Simulation summary

gaseous Cu(acac)(CO), name: (acetylacetonato)(carbonyl)copper by ωB97X-D3(BJ) -> zero point energy (ZPE) 3.294 eV
gaseous GeF4, name: germanium tetrafluoride by ωB97X-D3(BJ) -> zero point energy (ZPE) 0.269 eV, lowest vibrational frequency in the harmonic approximation 197 cm⁻¹, largest harmonic wavenumber 799 cm⁻¹